Simulation summary

Calculations on CO2 in C2/c with DFT (LDA) yield an electron effective mass m* of 0.71 m0.
With DFT-r2SCAN, we obtain for Sr2ZrHfO6 in C2/m an electron effective mass m* of 0.62 m0.
With rVV10, we obtain for C4H6N4O3S2 in P-1, No. 2 (external pressure of 3 GPa) an electron effective mass m* of 2.38 m0.
Calculations on CsRbOsO4 in I-4 with DFT-r2SCAN yield an electron effective mass m* of 3.40 m0.
Calculations on In2GaAl2N5 in I-4m2, No. 119 with r2SCAN+rVV10 yield an electron effective mass m* of 0.18 m0.
Calculations on K5HBr4 in R-3m with DFT-r2SCAN yield an electron effective mass m* of 0.42 m0.
Calculations on Mg2Zr3O8 in C2/m, No. 12 with DFT-r2SCAN (remark: doubtful) yield an electron effective mass m* of 1.32 m0.
Calculations on C10H22MnN4O16P4 in P-1 (at 5 GPa) with HSEsol (remark: doubtful) yield an electron effective mass m* of 6.28 m0.
Calculations on C18H8N4O2 in C2/m, No. 12 (external pressure of 4 GPa) with rVV10 (remark: doubtful) yield an electron effective mass m* of 1.56 m0.
Calculations on Sc2SnGeO5 in P3m1, No. 156 with rev-vdW-DF2 (remark: doubtful: the gap is so narrow that the bands may be inverted) yield an electron effective mass m* of 0.21 m0.
Calculations on Pb3MoO6 in C2/m, No. 12 (biaxially strained by -2% in the (001) plane) with DFT-r2SCAN yield an electron effective mass m* of 0.72 m0.
Calculations on ZrTiO4 in P-421m, No. 113 (-1% axial strain in the [001] direction) with r2SCAN+rVV10 (remark: doubtful) yield an electron effective mass m* of 1.30 m0.
Calculations on Mg2AuInS4 in I-42m (+3% biaxial strain in the (001) plane) with DFT-HSE06 yield an electron effective mass m* of 0.21 m0.
Calculations on Mg5ZnSe3Te3 in P3m1, No. 156 (biaxially strained by -0.75% in the (11-20) plane) with BLYP yield an electron effective mass m* of 0.17 m0.
With vdW-DF-C09, we obtain for Mg8SSe7 in P3m1, No. 156 (biaxially strained by -4.5% in the (0001) plane) an electron effective mass m* of 0.20 m0.
With DFT-HSE06, we obtain for tetragonal SrZrO3 (external pressure of 6 GPa) an electron effective mass m* of 0.65 m0.
In experiments on As2Se3 (phase not stated) at ambient pressure, the electron mass is 0.36 m_e. Calculations on As2Se3 in C2/m (at 3 GPa) with HSE06+D3 yield an electron effective mass m* of 0.15 m0.
Calculations on CsLiTlBi in R3m with DFT-r2SCAN yield an electron effective mass m* of 0.28 m0.
Calculations on RbLaSe2 in R-3m, No. 166 with WC yield an electron effective mass m* of 0.64 m0.
Calculations on SrO2 in I4/mmm, No. 139 (external pressure of 9 GPa) with DFT-PBEsol yield an electron effective mass m* of 0.56 m0.
With HSE06+D3(BJ), we obtain for C14H9I in Pnma (at 6 GPa) (remark: doubtful: the cell isn't fully relaxed) an electron effective mass m* of 0.81 m0.
With DFT (LDA), we obtain for half-Heusler TiNiGe in F-43m, No. 216 (+2.4% axial strain in the [111] direction) an electron effective mass m* of 0.88 m0.
Calculations on C4H10Se in P1, No. 1 (biaxially strained by +1.5% in the (010) plane) with TASK (remark: doubtful) yield an electron effective mass m* of 1.54 m0.
Calculations on In5GaP3Sb3 in Pmm2, No. 25 with TASK yield an electron effective mass m* of 0.05 m0.